First-principles data

crystal & symmetry & system & experiment & functional & net magnetization [μB per atom] \\
\hline
tetragonal Co$_2$FeIn & P4/mmm & lattice parameters set to Co$_2$FeAl values & - & PBE & 1.26 \\
CoNi3Al4 & Im-3m & - & - & PBEsol & 0.10 \\
monoclinic LiCoF$_4$ & P2$_1$/c & collinear AFM, moments changing sign from one (001) plane to the next & - & PBE & 0.00 \\
orthorhombic perovskite CaCrO$_3$ & - & - & - & PBE+U & 0.40 \\
tetragonal FeCo$_2$Ni & P4/mmm & biaxially strained by +1% in the (100) plane & - & revTPSS & 1.64 \\
orthorhombic MnVAlSn$_2$ & Cmce & - & - & PBE & 0.45 \\
MnPtNi2 & Pmmm & +1% uniaxial strain along [001] & - & WC & 1.18 \\
tetragonal Sc$_2$NbCo$_5$B$_2$ & P4/mbm & - & - & PBE & 0.00 \\
Al4Cr3Sn6 & Ama2 & - & - & PBE & 0.00 \\
monoclinic MnBr$_2$ & C2/m & biaxially strained by +0.8% in the (001) plane & - & r2SCAN+rVV10 & 0.00 \\
tetragonal CrNbO$_4$ & I$\bar{4}$m2 & biaxially strained by -0.5% in the (110) plane & - & r2SCAN & 0.50 \\
tetragonal La$_2$FeAlO$_6$ & I4/m & - & - & LDA & 0.47 \\
CoNi2RhAl4 & Fmm2 & - & - & PBE & 0.08 \\
cubic Ni$_3$Fe & Fm$\bar{3}$m & - & Ni3Fe (Cu3Au type, Pm-3m): saturation moment per atom 1.2 μB (ordered, approximate) & PBEsol & 1.09 \\
orthorhombic Cd$_3$MnTe$_4$ & Pmm2 & biaxially strained by +1.5% in the (001) plane & - & r2SCAN & 0.00 \\
Co11Pd3 & P3m1 & +1.2% biaxial strain in the (0001) plane & - & PBEsol & 1.42 \\
MnFe2CoNi8 & P4/mmm & -1.5% uniaxial strain along [001] & - & PBE & 1.31 \\
orthorhombic LuFeSn$_3$Ge & Cmmm & - & - & PBE & 0.00 \\
hexagonal ordered MnS$_{0.5}$Se$_{0.5}$ & P$\bar{6}$m2 & 4 GPa & - & PBE+D2 & 1.05 \\
CoPd3Ni2 & Amm2 & - & - & r2SCAN & 0.78 \\
orthorhombic FePtNi$_2$ & Pmmm & - & - & LAK & 1.27 \\
tetragonal FeMnCdPb & P4mm & 6 GPa & - & LDA & 1.35 \\
Sr2Mn2ZnBi3 & I4mm & - & - & PBE & 0.86 \\
cubic Cr$_3$GaP & Pm$\bar{3}$m & - & - & PBE & 1.57 \\